Si0.5Ge0.5(100)-(2×1), with one H on each dimer atom, reaction Ge-H* + MoO2Cl2 → Ge-Cl* + MoHO2Cl, 1.22 nm² cell / r²SCAN+rVV10 (remark: one random arrangement of the alloy) / Ge-Cl distance at the transition state (a bond that the reaction forms): 2.56 Å / Mo-H distance at the transition state (a bond that the reaction forms): 1.79 Å / Ge-H distance at the transition state (a bond that the reaction breaks): 1.97 Å / Mo-Cl distance at the transition state (a bond that the reaction breaks): 2.49 Å / lower bound on the transition state's imaginary frequency: 91 cm-1 / zero-point correction to the transition-state energy (relative to the separated reactants): 0.00 eV